DFT results

compound  symmetry  functional  theoretical VBM–CBM gap [eV]  lab value
Cs2GaTiCl6  Immm  r2SCAN+U+rVV10  1.81  -
Mg30MnFeO32  Pmmm  HSE  3.84  -
AgSbSe2  Cm  HSE  0.00  AgSbSe2 (Fm-3m): band gap 0.58 eV (298 K)
WZn6  Fm-3m  r²SCAN  0.00  -
Sc2SiS  Cmcm  HSE  0.00  -
LiTlOsBr6  P-31c  HSE  1.49  -
Rb3WF6  P4/mnc  HSE  2.49  -
GaSbO4  I4_1md  HSE  2.84  -
Rb3AcSb2Se6  C2/m  r2SCAN+rVV10  1.93  -
RbK5Bi2  P3m1  HSE  0.48  -
Na2HfSeS2  C2/m  HSE  2.84  -
RbKGeSeS2  C2/m  HSE  2.86  -
La2Zn5In3  Ibam  r²SCAN  0.00  -
Ag2GaAlS4  I-4  HSE  2.71  -
ScMgHf2N  P4/mmm  r²SCAN  0.00  -
KCu(CO3)F  Pmc21  HSE  3.72  -
C16H12N2S3  P-1  HSE  4.19  -
ZnOs2O6  P4_2/mnm  r²SCAN  0.23  -
CsLiZrS3  Cmcm  HSE  2.19  -
GdO(OH)  P2_1/m  HSE  5.51  -
ordered In0.7Ga0.3  P-1  r²SCAN  0.00  -
Sr4AlSn8  Pmm2  r²SCAN  0.00  -
BaAgCu2Cl6  P-1  HSE  0.14  -
Li2PdF4  P21/c  HSE  2.96  -